Calculated properties

a collision-limit estimate on CCSD(T)//PBE0-D3(BJ) predicts that the gas-phase reaction SiH4 → SiH3 + H (remark: not checked against measurements) has a log10 of an upper bound on the high-pressure rate constant in s⁻¹ (200 °C) of -25.1, a log10 of an upper bound on the high-pressure rate constant in s⁻¹ (300 °C) of -17.6 and a log10 of an upper bound on the high-pressure rate constant in s⁻¹ (400 °C) of -12.4. PBEsol ΔSCF on r²SCAN+rVV10 geometries predicts that an O atom (bonded to C and Si, and to Si of the surface) of intact adsorbed Si(OEt)4 on bare Si(100) slab with p(2×2) dimer buckling (adsorbed at a surface density of 0.85 × 10¹⁴ per cm²) (remark: its lab check passed, but had no case like this; at best metastable, as a reacted form is lower) has a core-level O 1s binding energy (from the vacuum level of the adsorbate-free surface, calibrated to one measured line) of 538.87 eV. rev-vdW-DF2 gives scission of surface-bound CNH2 into surface-bound NH2 and a carbon adatom on Ru(0001) a C-N distance in the transition state (breaking bond) of 2.13 Å, a magnitude of the transition state's imaginary frequency (rigid slab) of 367 cm-1, a net Bader charge on the adsorbate in the transition state of -0.72 e and a zero-point correction to the forward barrier of -0.11 eV. r²SCAN+rVV10//rev-vdW-DF2 predicts that the Ta(CO)4 adsorbate on an ε-TaN(10-11) slab with N termination (remark: the same calculation in rev-vdW-DF2 missed its lab check) has a formation energy (against Ta(s), CH4(g), H2O(g) and H2(g)) of 4.23 eV. harmonic transition-state theory on r²SCAN+rVV10//rev-vdW-DF2 predicts that the SiFI2* → SiI2* + F* step on ruthenium/silicon-terminated CsCl-type RuSi(110) (remark: the same calculation in rev-vdW-DF2 missed its lab check on barriers) has a log10 of the forward rate constant in s⁻¹ (200 °C) of -3.3, a log10 of the forward rate constant in s⁻¹ (300 °C) of -0.5, a log10 of the forward rate constant in s⁻¹ (400 °C) of 1.4 and a log10 of the backward rate constant in s⁻¹ (300 °C, per site at unit coverages) of 10.8. RPBE + transition-state theory with a kT/h prefactor predicts that normal Ga-O bond near the interface of a-HfO2 on a-InGaZn4O7 (2.1 Å into the amorphous InGaZn4O7 from interface 1, total charge 0, reaction: Ga-O + H2 → Ga-H + H-O) (remark: one path at one site in one model; not checked against measurements) has a log10 of the zero-point-corrected forward rate per second (at 125 °C) of 10.9 and a log10 of the zero-point-corrected forward rate per second (at 400 °C) of 12.0. HSE06 on r²SCAN geometries gives an In atom (bonded to 5 O at 2.11 to 2.18 Å) in amorphous InGaZnO4 of low density (5.53 g/cm³) (defect-free, quenched sample 8) (remark: such values missed their lab check, which had only other elements; a learned potential made the glass) a quadrupole coupling C_Q of ¹¹⁵In of 258 MHz. RPBE//rev-vdW-DF2 predicts that BiI3-type vanadium(III) iodide (remark: not checked against measurements; open d shells are described poorly without a U) has a harmonic free energy of formation at 200 °C (from solid V and I2 gas at 1 bar) of -0.195 eV/atom, a harmonic free energy of formation at 300 °C (from solid V and I2 gas at 1 bar) of -0.137 eV/atom and a harmonic free energy of formation at 400 °C (from solid V and I2 gas at 1 bar) of -0.079 eV/atom. PBE0-D3(BJ)//ωB97X-D3(BJ) predicts that electron-impact dissociative attachment of CH2BrI gas forming CH2Br and I⁻ (remark: not checked against measurements) has a thermochemical threshold energy at 0 K of -0.85 eV. HSE06 hybrid DFT gives an O vacancy with added N near the interface of monoclinic HfO2(001) on amorphous SiO2 (located in the monoclinic-phase HfO2, 0.2 Å off interface #1) (remark: one site in one model) a net spin moment (charge state +3) of 0.00 μB, a length of the N atom's shortest bond, to O (charge state +3) of 1.194 Å and an intrinsic atomic orbital (IAO) charge of the N atom (charge state +3) of -0.16 e. r2SCAN meta-GGA gives polar Pca2₁ ZrO2 with cation-site fractions of 6.25% La and 6.25% Ta ((001) film with ε_xx = ε_yy = -2% in the film plane, one quasirandom Zr28La2Ta2O64 supercell, monodomain, index 1 for the long axis, index 3 for the polarization direction relative to fluorite) (remark: not checked against measurements) an elastic constant C11 of 402 GPa, an elastic constant C22 of 388 GPa, an elastic constant C33 of 391 GPa, an elastic constant C23 of 149 GPa, an elastic constant C13 of 132 GPa and an elastic constant C12 of 180 GPa. r²SCAN on r²SCAN+rVV10 geometries gives an unsupported 6-cation-layer (001) slab cleaved from ferroelectric o-HfO2 (Pca21) (polar c axis, 1 O replaced by NH per 26 Å² cell on each surface, faces labeled by the as-cut polarization) (remark: not checked against measurements; the film left that phase as it relaxed, and what it became depends on the search; rough, as the bare film leaves this phase) an energy change from the bare film (per O replaced by NH, taking up NH3 and giving off H2O, negative if favorable) of 1.128 eV. r²SCAN+rVV10 predicts that the reaction SiH2(g) + H* → SiH3* (insertion in a surface bond) at a surface Ge atom on (2×1) phase of H-covered Ge(001) (slab model with a 2.56 nm² lateral cell) (remark: not checked against measurements; no saddle was found) has an activation barrier (from the start of the path) of 0.00 eV. transition-state theory on ωB97M(2)//PBE0-D3(BJ) gives the gas-phase reaction SnH3Et → SnH2 + C2H6 (remark: not checked against measurements) a log10 of the high-pressure rate constant in s⁻¹ (200 °C) of -12.0, a log10 of the high-pressure rate constant in s⁻¹ (300 °C) of -7.5 and a log10 of the high-pressure rate constant in s⁻¹ (400 °C) of -4.3. r²SCAN+rVV10 predicts that adsorbed HF on α-quartz SiO2(0001) carrying 9.7 F per square nanometre (molecular adsorption, coverage 0.70 nm⁻²) (remark: not checked against measurements) has an adsorption energy (negative if bound) of -0.31 eV. r2SCAN meta-GGA predicts that an O atom (bonded to 1 In, 1 Ga and 1 Zn; 3.23 Å from the defect) at interstitial H (charge -1; as a hydroxyl; nearest metals Ga at 2.5 Å, Ga at 2.6 Å, Ga at 2.9 Å, Ga at 3.0 Å and Zn at 3.2 Å) in amorphous InGaZnO_x (In/Ga/Zn molar ratio 1/2/1) (remark: not checked against measurements; a learned potential made the glass; metals trap two of the electrons, and in HSE06 such forms are almost never as stable as charge +1; without the cell's charged background, about 0.2 eV higher per unit of positive charge; with the core hole its sign may differ) has an initial-state O 1s binding-energy shift (relative to its element's mean in the defect-free film) of -0.27 eV and an initial-state O 1s binding-energy shift (relative to the same atom without the defect) of 0.05 eV. ωB97M(2)//PBE0-D3(BJ) predicts that the gas-phase reaction Ti(C5Me5)H(OMe)2 → Ti(C5Me5)(OMe) + MeOH (remark: not checked against measurements; the saddle lies below the separated products; the program warned about an electronic state; the products need a change of spin) has an activation enthalpy at 298 K (one step) of 231.1 kJ/mol. scalar-relativistic r²SCAN gives a pair of neutral S and Xe atoms in vacuum (lowest-lying state found, classical elastic scattering, repulsive part of the interaction, Xe initially at rest, vs. S lab kinetic energy) (remark: not checked against measurements) a nuclear stopping cross section (at 124 eV) of 186 eV Å², a nuclear stopping cross section (at 373 eV) of 329 eV Å², a nuclear stopping cross section (at 1244 eV) of 540 eV Å² and a nuclear stopping cross section (at 3733 eV) of 771 eV Å². RPBE gives oxygen interstitial in the asymmetric 61.9° (1 -5 5)/(-7 -1 1) coincidence boundary (Σ17) of bcc molybdenum (site 7 of 60, sorted from most to least stable with an ML potential, 0.71 solute atoms nm⁻²) (remark: not checked against measurements; the solute changed the boundary's structure) a segregation energy from its most stable site in bulk Mo (negative if bound) of -2.13 eV. detailed balance with unit sticking on RPBE//rev-vdW-DF2 predicts that CH2CHCCH adsorbed on Al-terminated Al3Ta(110) (remark: the same calculation in rev-vdW-DF2 missed its lab check on binding energies) has a log10 of the desorption rate constant in s⁻¹ (200 °C) of 7.1, a log10 of the desorption rate constant in s⁻¹ (300 °C) of 9.3 and a log10 of the desorption rate constant in s⁻¹ (400 °C) of 10.8. r²SCAN+rVV10 predicts that the reaction Cl* + H* → HCl(g) (recombinative desorption) at neighbouring atoms of two dimers in one row (Si-Cl and Si-H) on otherwise H-covered Si(001)-2×1, with one P atom just under the site (2.36 nm² cell) has a Cl-H distance at the transition state (a bond that the reaction forms) of 1.43 Å, a Si-H distance at the transition state (a bond that the reaction breaks) of 1.98 Å, a Si-Cl distance at the transition state (a bond that the reaction breaks) of 3.32 Å and a lower bound on the transition state's imaginary frequency of 30 cm-1. ωB97M-V/SMD//B3LYP-D4 with no outer waters predicts that aqueous [Mn(C2H8N2)(H2O)4]²⁺ (octahedral, sextet, ligand bound by 2 amine N; ligand, in any protonation state: ethylenediamine) has a HOMO energy of -8.890 eV, a LUMO energy (may be a diffuse state) of 0.456 eV, a continuum solvation energy of -824.2 kJ/mol and a dipole moment (about the center of mass) of 2.41 D. r²SCAN-D4//ωB97X-D3(BJ) predicts that gaseous Ru(acac)(cod)⁺ (triplet, cation of: (acetylacetonato)(1,5-cyclooctadiene)ruthenium) has an electronic energy of the singlet relative to the triplet of 0.41 eV. r²SCAN+rVV10 predicts that a single Ne atom on a freestanding h-BN monolayer with one N vacancy (at the saddle point for crossing the sheet, with one of the relaxed defect's two inequivalent sides defined as upper) has a harmonic wavenumber of the guest with the sheet held still (highest mode) of 596 cm-1, a harmonic wavenumber of the guest with the sheet held still (2nd highest mode) of 379 cm-1 and an imaginary wavenumber along the path with the sheet held still of 280 cm-1.